First-principles data

[r2SCAN+rVV10] α-cristobalite SiO2(101) with 4.9 single silanols per nm², band of the O-H stretch of weakly hydrogen-bonded OH bonded to Si (the 2nd highest in wavenumber of 3 such; one mode per cell) at the reacting site after the step Hf-O-H* + HfCl4 → Hf-O-HfCl3* + HCl (earlier: HfCl4 binds at O-H and loses Cl as HCl, then H2O replaces the grafted group's Cl with OH, releasing HCl (three times)), 1.6 nm² cell (remark: not checked against measurements; the product may have lower forms): infrared intensity (per cell, field normal to the surface) = 160 km/mol